{"compound": "SnTi3O7", "space_group": "#11", "system": "Ge_Sn defect, 1-in-4 replacement", "method": "HSE12s", "theoretical widest gap near the Fermi level [eV]": 2.766, "theoretical gap between filled and empty levels [eV]": 2.766}
{"compound": "SnGe", "space_group": "#160", "system": "neutral Vac_Ge defect (site 1 of 7), supercell size: 42 atoms", "method": "GGA-PBEsol", "density of states within about 0.4 eV of the Fermi level [states/eV per atom]": 0.226}
{"compound": "TaCuGa2", "space_group": "P4/mmm", "system": "Hf substituting for Ta, 1 in 8", "method": "HSE", "substitution energy [eV]": -0.83}
{"compound": "Ca2Bi2O7", "space_group": "#74", "system": "Ti_Bi defect (site 2 of 2), 1-in-8 replacement", "method": "r2SCAN+rVV10", "net spin moment of the cell [μB]": 1, "largest spin moment on one atom [μB]": 0.184}
{"compound": "Ge8SiC", "space_group": "#44", "system": "As_Si defect, 1-in-5 replacement", "method": "r²SCAN", "substitution energy [eV]": 0.30}
{"compound": "CaCr2B6", "space_group": "#71", "system": "neutral Ca_Cr defect, 27-atom simulation cell, with respect to the elemental phases", "method": "BEEF-vdW", "remark": "doubtful: it includes the strain energy of another functional's geometry", "formation energy [eV]": 5.61}
{"compound": "FeIr4ZnGa2", "space_group": "#123", "method": "PBEsol+DMFT", "largest lasting moment of a d shell in the paramagnet [μB]": 2.906, "largest instantaneous moment of a d shell [μB]": 3.052}
{"compound": "Ba2SiO4 (barium orthosilicate)", "space_group": "#11", "system": "(010)-oriented surface, d_slab = 8.5 Å", "method": "r²SCAN", "ionization energy [eV]": 5.45}
{"compound": "In3AlN4", "space_group": "#31", "system": "neutral Vac_In defect (site 2 of 3), supercell size: 32 atoms", "method": "DD-r2SCANH", "remark": "doubtful: the moment doesn't fit the electron count, so bands are partly filled on this k-mesh", "theoretical gap between filled and empty levels [eV]": 0.000, "net spin moment of the cell [μB]": 2, "largest spin moment on one atom [μB]": 0.585}
{"compound": "BaCaTa2O6", "space_group": "P4/mmm", "system": "neutral Ta vacancy, 40-atom cell", "method": "r2SCAN+D3(BJ)+SOC", "density of states within about 0.4 eV of the Fermi level [states/eV per atom]": 0.134}
{"compound": "TaO2", "space_group": "I41/a", "system": "V substituting for Ta, 1 in 8", "method": "GGA-PBEsol", "remark": "doubtful: the moment doesn't fit the electron count, so bands are partly filled on this k-mesh", "density of states within about 0.4 eV of the Fermi level [states/eV per atom]": 0.342, "spin polarisation near the Fermi level [%]": 20.30, "net spin moment of the cell [μB]": 2.872, "largest spin moment on one atom [μB]": 1.869}
{"compound": "IrNi5", "space_group": "#189", "system": "(10-10)-oriented surface, d_slab = 15.0 Å", "method": "HSE03", "theoretical band gap [eV]": 0.00}
{"compound": "Hf2Zr5TiC4N4", "space_group": "#12", "method": "GGA-PBEsol", "bulk modulus [GPa]": 255}
{"compound": "SrCaTi2O6", "space_group": "#26", "system": "P_O defect (site 4 of 4), 1-in-24 replacement", "method": "r2SCAN+D3(BJ)", "net spin moment of the cell [μB]": 1, "largest spin moment on one atom [μB]": 0.438}
{"compound": "SrCo2GeN", "space_group": "#63", "system": "neutral Vac_Co defect, supercell size: 30 atoms", "method": "GGA-PBEsol", "density of states within about 0.4 eV of the Fermi level [states/eV per atom]": 0.599, "spin polarisation near the Fermi level [%]": 1.87, "net spin moment of the cell [μB]": 1.018, "largest spin moment on one atom [μB]": 0.676}
{"compound": "Co3Ag", "space_group": "#187", "system": "Zn_Ag defect, 1-in-9 replacement", "method": "r²SCAN", "lattice constant a [Å]": 2.604, "lattice constant c [Å]": 8.461, "change in volume per atom [%]": -0.861}